DFT-PBEsol predicts that AgIn2 (space group Fm-3m) has an intrinsic resistivity at 300 K of 7.5 μΩ cm.
hybrid DFT (HSE06) gives ordered Ba0.5Sr1.5CdSb2 (space group Cm) a highest phonon frequency at q = 0 for the cell used in the calculation of 146.3 1/cm and a mixing energy relative to Ba2CdSb2 and Sr2CdSb2 in the Cmc21 structure of 15.20 meV atom⁻¹.
mTASK predicts that PbHgTeSe (space group Cm) has a hole conductivity effective mass (directional harmonic mean) of 0.510 m₀.
r²SCAN+D3(BJ) gives In2S2BrI (space group Pmm2) a calculated electronic band gap of 1.89 eV.
PET-OMat-S (machine-learned potential) gives ordered TaZr0.25Ti0.75Si (space group C2/m) a bulk modulus K of 160 GPa.
vdW-DF3-opt1 predicts that Ag2TlBiCl6 (space group R3) has a cell volume per atom of 27.1 Å^3/atom.
vdW-DF3-opt1 predicts that MgLiCuZn (space group F-43m) has an E_form of -0.08 eV/atom.
DFT (LDA) gives TiTaMo2 (space group Fm-3m) a cell volume per atom of 15.4 Å^3/atom.